Simulation summary

According to HSE06 hybrid DFT, CaScCu2Ga2 (P-3m1) has a B0 of 65 GPa.